1. KYbMo₂O₈ (space group Pbcn, #60): r2SCAN shifted to the HSE06 gap long-wavelength refractive index 1.82, electronic dielectric constant 3.32, 589 nm refractive index 1.84, double refraction at long wavelengths 0.008, birefringence value (Δn) at λ = 589 nm 0.008, Abbe number 52
2. C₆H₈N₂O₂ (space group P1̄, #2): r2SCAN+rVV10 shifted to the HSE06 gap long-wavelength refractive index 1.73, electronic dielectric constant 3.00, 589 nm refractive index 1.77, double refraction at long wavelengths 0.424, birefringence value (Δn) at λ = 589 nm 0.478, Abbe number 26
3. C₇H₄BrN (space group P2₁/c, #14): r2SCAN+rVV10 shifted to the HSE06 gap long-wavelength refractive index 1.84, electronic dielectric constant 3.39, 589 nm refractive index 1.90, double refraction at long wavelengths 0.413, birefringence value (Δn) at λ = 589 nm 0.466, Abbe number 20
4. YClF₂ (space group Cmcm, #63): r2SCAN shifted to the HSE06 gap long-wavelength refractive index 1.73, electronic dielectric constant 2.98, 589 nm refractive index 1.75, double refraction at long wavelengths 0.102, birefringence value (Δn) at λ = 589 nm 0.111, Abbe number 56
5. Na₃I₂Br (space group Immm, #71): r2SCAN+rVV10 shifted to the HSE06 gap long-wavelength refractive index 1.80, electronic dielectric constant 3.25, 589 nm refractive index 1.85, double refraction at long wavelengths 0.001, birefringence value (Δn) at λ = 589 nm 0.001, Abbe number 28
6. SnGeS₂ (space group Pmn2₁, #31): r2SCAN+rVV10 shifted to the HSE06 gap long-wavelength refractive index 3.40, electronic dielectric constant 11.6, 589 nm refractive index 4.27, double refraction at long wavelengths 0.156, birefringence value (Δn) at λ = 589 nm 0.590, photon energy at which the direct absorption coefficient reaches 1 μm⁻¹ 1.83 eV
7. CsNpTiS₄ (space group P1̄, #2): r2SCAN+rVV10 shifted to the HSE06 gap long-wavelength refractive index 2.31, electronic dielectric constant 5.32, 589 nm refractive index 2.53, double refraction at long wavelengths 0.236, birefringence value (Δn) at λ = 589 nm 0.397, photon energy at which the direct absorption coefficient reaches 1 μm⁻¹ 2.47 eV
8. CsTiSe₂S (space group P1̄, #2): r2SCAN+rVV10 shifted to the HSE06 gap long-wavelength refractive index 2.59, electronic dielectric constant 6.71, 589 nm refractive index 3.55, double refraction at long wavelengths 0.675, birefringence value (Δn) at λ = 589 nm 2.332, photon energy at which the direct absorption coefficient reaches 1 μm⁻¹ 1.84 eV
9. PN2H (space group P2/c): r2SCAN shifted to the HSE06 gap long-wavelength refractive index 1.88, electronic dielectric constant 3.53, 589 nm refractive index 1.90, double refraction at long wavelengths 0.055, birefringence value (Δn) at λ = 589 nm 0.057, Abbe number 52
10. SrNd₂Al₂O₇ (space group I4/mmm, #139): r2SCAN shifted to the HSE06 gap long-wavelength refractive index 1.94, electronic dielectric constant 3.78, 589 nm refractive index 1.97, double refraction at long wavelengths 0.031, birefringence value (Δn) at λ = 589 nm 0.032, Abbe number 50
11. Na₃YSc₂Se₆ (space group C2/m, #12): r2SCAN shifted to the HSE06 gap long-wavelength refractive index 2.43, electronic dielectric constant 5.88, 589 nm refractive index 2.62, double refraction at long wavelengths 0.168, birefringence value (Δn) at λ = 589 nm 0.249, photon energy at which the direct absorption coefficient reaches 1 μm⁻¹ 3.11 eV
12. Li₂CaNpF₈ (space group C2, #5): r2SCAN shifted to the HSE06 gap long-wavelength refractive index 1.51, electronic dielectric constant 2.28, 589 nm refractive index 1.52, double refraction at long wavelengths 0.027, birefringence value (Δn) at λ = 589 nm 0.029, Abbe number 77